BEEF-vdW gives Y2CBr2 in R-3m a volume of 25 Å³/atom.

r2SCAN gives V3MoSi2Ge2 in Pmm2 a density of states within about 0.2 eV of the Fermi level of 0.606 states/eV per atom.